crystal	symmetry	system	method	remark	result
CdGa<sub>3</sub>	Cmmm, #65	-1% [010] uniaxial strain	r2SCAN	-	volume 19.0 Å³ per atom
Sc<sub>2</sub>SbS	R-3m, #166	-	PBEsol	-	elastic constant C13 69.14 GPa; elastic constant C33 142.0 GPa; elastic constant C44 72.28 GPa; Poisson's ratio (Hill average) 0.259; longitudinal speed of sound in a polycrystal 5.588 km/s; transverse speed of sound in a polycrystal 3.188 km/s
UPt<sub>2</sub>Al<sub>3</sub>	P6/mmm, #191	-	PBEsol	not the ground state	density of states within about 0.2 eV of the Fermi level 1.366 states/eV per atom; spin polarisation near the Fermi level 62.98 %; shear modulus (Hill average) 76.82 GPa; Young's modulus (Hill average) 197.1 GPa; elastic constant C11 231.8 GPa; elastic constant C12 99.93 GPa
Ga3PAsSb	P3m1	P3m1 order with 8% unlike pairs	r2SCAN	-	energy relative to the P3m1 order with 33% unlike pairs -1.182 meV/atom
CsKO<sub>8</sub>BrCl	R3m, #160	-	MACE-MPA-0+D3(BJ) (machine-learned potential)	-	formation energy -0.81 eV per atom
Sr<sub>2</sub>TeI<sub>2</sub>	R-3m, #166	-	PBEsol+D3(BJ)	-	elastic constant C13 15.26 GPa; elastic constant C33 30.81 GPa; elastic constant C44 12.18 GPa; Poisson's ratio (Hill average) 0.281
BaAuSeF	P4/nmm	-	SevenNet-0 (machine-learned potential)	-	volume 22.8 Å³ per atom
CuZrP<sub>2</sub>	P4/nmm, #129	under 6 GPa pressure	WC	-	density of states within about 0.2 eV of the Fermi level 0.325 states/eV per atom